Computed values

## α-Al₂O₃ (0001) (hydroxylated, bridging OH: 15.3 nm⁻²), surface O atom (bonded to H and Al, and to B of the adsorbate; donating an H bond to O; 0.6 Å above the adsorbate-free surface's top heavy atom) beside intact adsorbed BBr3, adsorbate coverage of 0.73 per nm²
PBEsol ΔSCF on r2SCAN+rVV10 geometries results
remark: its lab check passed, but had no case like this; a bond of the surface opens
O 1s XPS peak position on a binding-energy scale zeroed at the adsorbate-free surface's vacuum level and calibrated with one measured line: 536.85 eV
ΔE_B(O 1s) relative to the substrate line: 2.51 eV

## am-SiO₂ with a surface OH concentration of 4.1 per nm², O atom (in a molecule with no bond to the surface; bonded to C and Si; one of 2 alike) of intact adsorbed (3-aminopropyl)triethoxysilane, adsorbate coverage of 0.69 per nm²
HSE06 ΔSCF on r2SCAN+rVV10 geometries results
remark: its lab check passed, but had no case like this; one small patch, and a learned potential made the glass; the surface is metastable, as it has a lower form
O 1s XPS peak position on a binding-energy scale zeroed at the adsorbate-free surface's vacuum level and calibrated with one measured line: 537.70 eV
ΔE_B(O 1s) relative to the substrate line: -0.47 eV

## amorphous SiO₂ capped with amorphous ZrO₂, mean line of the regular O atoms inside the amorphous ZrO2 in a stack
HSE06 ΔSCF results
remark: one small model of the interface
XPS binding energy of O 1s from the valence-band edge of amorphous ZrO₂, with single-line calibration to experiment: 527.33 eV

## hydroxylated monoclinic ZrO2(-111), with 4.5 bridging OH per nm², O atom (in C2H3O2; bonded to C; accepting 2 H bonds from O) of reacted acetic acid (split into C2H3O2 (on Zr) and H (on O)), coverage 0.75 per nm²
HSE06 ΔSCF on r2SCAN+rVV10 geometries results
remark: its lab check passed, but had no case like this; other products may be lower
O 1s XPS peak position on a binding-energy scale zeroed at the adsorbate-free surface's vacuum level and calibrated with one measured line: 536.43 eV
ΔE_B(O 1s) relative to the substrate line: 1.80 eV

## hydroxylated wurtzite ZnO(0001), with 5.6 bridging OH per nm², surface O atom (bonded to 2 Zn, and to Zn of the adsorbate; 0.2 Å above the adsorbate-free surface's top heavy atom) beside the adsorbed product of the step O-ZnEt* + H2O → O-Zn(OH)* + C2H6 (earlier: ZnEt2 binds at O-H and loses Et as C2H6), coverage 0.92 per nm²
HSE06 ΔSCF on r2SCAN+rVV10 geometries results
remark: its lab check passed, but had no case like this; the slab has an unscreened polarization field; the slab's own field lowers the top's lines by roughly 0.2 eV against the substrate's; the product may have lower forms
O 1s XPS peak position on a binding-energy scale zeroed at the adsorbate-free surface's vacuum level and calibrated with one measured line: 532.42 eV
ΔE_B(O 1s) relative to the substrate line: -0.69 eV

## monoclinic HfO₂(-111) hydroxylated to 2.3 bridged and 2.3 terminal OH groups/nm², surface O atom (bonded to 3 Hf, and to Hf of the adsorbate; 1.3 Å below the adsorbate-free surface's top heavy atom) beside intact adsorbed HfF4, adsorbate coverage of 0.76 per nm²
HSE06 ΔSCF on r2SCAN+rVV10 geometries results
remark: its lab check passed, but had no case like this
O 1s XPS peak position on a binding-energy scale zeroed at the adsorbate-free surface's vacuum level and calibrated with one measured line: 535.32 eV
ΔE_B(O 1s) relative to the substrate line: 0.13 eV

## amorphous InGaZnO4 with 6.9 OH per nm², surface O atom (bonded to H and Ga, and to Si of the adsorbate; 0.5 Å below the adsorbate-free surface's top heavy atom) beside intact adsorbed SiCl4, coverage 0.86 per nm²
HSE06 ΔSCF on r2SCAN+rVV10 geometries results
remark: its lab check passed, but had no case like this; one small patch, and a learned potential made the glass; the surface is metastable, as it has a lower form; at best metastable, as a reacted form is lower
O 1s XPS peak position on a binding-energy scale zeroed at the adsorbate-free surface's vacuum level and calibrated with one measured line: 538.10 eV
ΔE_B(O 1s) relative to the substrate line: 3.56 eV

## bare rutile TiO2(110), surface O atom (bonded to 3 Ti, and to Hf of the adsorbate; 1.1 Å below the adsorbate-free surface's top heavy atom) beside the adsorbed product of the step Hf(NMe2)4 → Hf(NMe2)3* + NMe2*, coverage 0.87 per nm²
HSE06 ΔSCF on r2SCAN+rVV10 geometries results
remark: its lab check passed, but had no case like this; the product may have lower forms
O 1s XPS peak position on a binding-energy scale zeroed at the adsorbate-free surface's vacuum level and calibrated with one measured line: 536.41 eV
ΔE_B(O 1s) relative to the substrate line: 0.27 eV

## dimerized Si(100) (2×1) fully covered by OH/H pairs, one per dimer, with the OH groups in line along one side of the row, O atom (in CO; bonded to C) of reacted CO (inserted into a surface Si-Si bond), adsorbate coverage of 0.85 per nm²
r2SCAN ΔSCF on r2SCAN+rVV10 geometries results
remark: other products may be lower; less sure, as electrons probably drifted into a level that the hole pulls down
O 1s XPS peak position on a binding-energy scale zeroed at the adsorbate-free surface's vacuum level and calibrated with one measured line: 535.34 eV

## amorphous SiO₂ sandwiched between TiN(001) electrodes with 1.7 additional O atoms/nm², mean line of the regular O atoms 3 to 5.5 Å from the metal in the amorphous SiO2 in a stack
PBEsol ΔSCF on r2SCAN geometries results
remark: one small model of the interface; the oxide's binding energies are probably too high
O 1s BE (vs. E_F, calibrated to one measured line): 532.63 eV

## clean Ir(111) surface, O atom (bonded to C, and to Ir of the surface) of intact adsorbed EtCOOH, adsorbate coverage of 0.98 per nm²
RPBE ΔSCF on r2SCAN+rVV10 geometries results
remark: its lab check passed, but had no case like this
O 1s BE (vs. E_F, one-point calibration to experiment): 532.05 eV

## Mo(110)-(2×1) with 0.5 ML of O in threefold hollow sites, O atom (in Cl3MoO; bonded to Mo) of reacted MoOCl4 (split into Cl3MoO (on Mo and O) and Cl (on Mo)), adsorbate coverage of 0.89 per nm²
r2SCAN ΔSCF on r2SCAN+rVV10 geometries results
remark: its lab check passed, but had no case like this; other products may be lower
O 1s BE (vs. E_F, one-point calibration to experiment): 530.42 eV

## amorphous Al2O3 between TiN(001) electrodes with 5.2 more O per nm², O atom (bonded to 3 Al at 1.76 to 2.13 Å; 3.8 Å into the amorphous Al2O3 from the electrode's outer plane) in a stack
PBEsol ΔSCF on r2SCAN geometries results
remark: atoms' shifts narrowly missed their lab check; one small model of the interface; the stack has a lower, rebuilt form; the oxide's binding energies are probably too high
O 1s BE (vs. E_F, calibrated to one measured line): 530.62 eV

## bare NiSi(010), in the setting Pnma, whose b is the shortest axis, O atom (in CO; bonded to C) of reacted Ni(CO)4 (split into C3NiO3 (on Ni and Si) and CO (on Ni)), coverage 0.89 per nm²
PBEsol ΔSCF on r2SCAN+rVV10 geometries results
remark: its lab check passed, but had no case like this; the thin slab distorts; the surface is metastable, as it has a lower form; other products may be lower
O 1s BE (vs. E_F, one-point calibration to experiment): 532.80 eV

## hydroxylated MgO(111), with 13.1 bridging OH per nm², surface O atom (bonded to H and 3 Mg, and to Hf of the adsorbate; 0.2 Å above the adsorbate-free surface's top heavy atom; one of 2 alike) beside the adsorbed product of the step O-H* + HfCl4 → O-HfCl3* + HCl, coverage 1.09 per nm²
r2SCAN ΔSCF on r2SCAN+rVV10 geometries results
remark: its lab check passed, but had no case like this; the product may have lower forms
O 1s XPS peak position on a binding-energy scale zeroed at the adsorbate-free surface's vacuum level and calibrated with one measured line: 534.67 eV
ΔE_B(O 1s) relative to the substrate line: 2.44 eV
initial-state contribution to the O 1s core-level shift relative to the substrate peak: 2.06 eV
final-state contribution to the O 1s core-level shift relative to the substrate peak: 0.38 eV

## bare W(110), O atom (bonded to H and C, and to W of the surface) of intact adsorbed EtOH, coverage 0.88 per nm²
RPBE ΔSCF on r2SCAN+rVV10 geometries results
remark: its lab check passed, but had no case like this
O 1s BE (vs. E_F, one-point calibration to experiment): 533.53 eV

## clean GaN(10-10), O atom (in C5H7O2; bonded to C, and to Ga of the surface; one of 2 alike) of reacted acetylacetone (enol) (split into C5H7O2 (on Ga) and H (on N)), adsorbate coverage of 1.01 per nm²
PBEsol ΔSCF on r2SCAN+rVV10 geometries results
remark: its lab check passed, but had no case like this; other products may be lower
O 1s XPS peak position on a binding-energy scale zeroed at the adsorbate-free surface's vacuum level and calibrated with one measured line: 536.74 eV

## Mo(110)/a-SiO₂/Mo(110) stack with 1.8 extra O atoms per nm², O atom (bonded to 3 Mo at 2.00 to 2.10 Å; 1.2 Å outside the electrode's outer plane) in a stack
r2SCAN ΔSCF results
remark: atoms' shifts narrowly missed their lab check; one small model of the interface; the stack has a lower, rebuilt form; the oxide's binding energies are probably too high
O 1s BE (vs. E_F, calibrated to one measured line): 530.19 eV

## (3NH₂ + NH₃)/AlN(0001) with one adsorbate on each top-layer Al, O atom (bonded to Mo; accepting an H bond from N; one of 2 alike) of intact adsorbed MoO2Cl2, adsorbate coverage of 1.00 per nm²
r2SCAN ΔSCF on r2SCAN+rVV10 geometries results
remark: its lab check passed, but had no case like this; the slab has an unscreened polarization field; the slab's own field lowers the top's lines by roughly 0.55 eV against the substrate's; less sure, as electrons probably drifted into a level that the hole pulls down
O 1s XPS peak position on a binding-energy scale zeroed at the adsorbate-free surface's vacuum level and calibrated with one measured line: 535.24 eV

## Ru(0001), with a quarter layer of O in hcp hollows (2×2), surface O atom (bonded to 3 Ru, and to Hf of the adsorbate; 0.2 Å above the adsorbate-free surface's top heavy atom) beside the adsorbed product of the step Hf(NMe2)4 → Hf(NMe2)3* + NMe2*, coverage 0.99 per nm²
RPBE ΔSCF on r2SCAN+rVV10 geometries results
remark: its lab check passed, but had no case like this; the product may have lower forms
O 1s BE (vs. E_F, one-point calibration to experiment): 530.75 eV

## amorphous Al2O3 on amorphous Si3N4, mean line of the regular O atoms inside the amorphous Al2O3 in a stack
r2SCAN ΔSCF on HSE06 geometries results
remark: one small model of the interface
XPS binding energy of O 1s from the valence-band edge of amorphous Si₃N₄, with single-line calibration to experiment: 531.56 eV

## monoclinic HfO2(010) between W(110) electrodes, mean line of the regular O atoms 3 to 5.5 Å from the metal in the monoclinic HfO2(010) in a stack
LAK ΔSCF on r2SCAN geometries results
remark: one small model of the interface; the oxide's binding energies are probably too high
O 1s BE (vs. E_F, calibrated to one measured line): 530.86 eV

## clean bixbyite Y₂O₃(111) surface, surface O atom (bonded to 4 Y; 1.6 Å below the surface's top heavy atom; one of 12 alike)
HSE06 ΔSCF on r2SCAN+rVV10 geometries results
remark: its lab check passed, but had no case like this
O 1s core ionization energy (vacuum-level reference, calibrated using one measured peak): 533.49 eV
ΔE_B(O 1s) relative to the substrate line: -0.26 eV

## amorphous Ta2O5 with 4.7 OH per nm², surface O atom (bonded to H and Ta, and to Ti of the adsorbate; 1.0 Å below the adsorbate-free surface's top heavy atom) beside the adsorbed product of the step O-H* + Ti(NMe2)4 → O-Ti(NMe2)3* + HNMe2, coverage 0.79 per nm²
PBEsol ΔSCF on r2SCAN+rVV10 geometries results
remark: its lab check passed, but had no case like this; one small patch, and a learned potential made the glass; the surface is metastable, as it has a lower form; the product may have lower forms
O 1s XPS peak position on a binding-energy scale zeroed at the adsorbate-free surface's vacuum level and calibrated with one measured line: 536.07 eV
ΔE_B(O 1s) relative to the substrate line: 0.73 eV

## pair of (001) TiN electrodes separated by amorphous HfO₂ and amorphous SiO₂ (stack enriched in O by 1.7 atoms/nm²), O atom (bonded to 3 Hf at 2.07 to 2.19 Å; 4.3 Å into the amorphous HfO2 from the electrode's outer plane) in a stack
PBEsol ΔSCF on r2SCAN geometries results
remark: atoms' shifts narrowly missed their lab check; one small model of the interface; the oxide's binding energies are probably too high
O 1s BE (vs. E_F, calibrated to one measured line): 531.39 eV

## clean NiAl(110), O atom (bonded to H and C) of intact adsorbed EtCOOH, adsorbate coverage of 1.08 per nm²
r2SCAN ΔSCF on r2SCAN+rVV10 geometries results
remark: its lab check passed, but had no case like this
O 1s BE (vs. E_F, one-point calibration to experiment): 533.69 eV

## clean Rh(111) surface, O atom (in C10H10Co2O4; bonded to C, and to Rh of the surface) of reacted dicobalt hexacarbonyl tert-butylacetylene (split into C10H10Co2O4 (on Rh) and 2 × CO (on Rh)), adsorbate coverage of 1.01 per nm²
PBEsol ΔSCF on r2SCAN+rVV10 geometries results
remark: its lab check passed, but had no case like this; other products may be lower
O 1s BE (vs. E_F, one-point calibration to experiment): 530.98 eV